Calculated properties

As2InSe2 in R-3m, rhombohedral, spin-orbit: if heavy by linear response in r²SCAN → EPC constant λ 0.65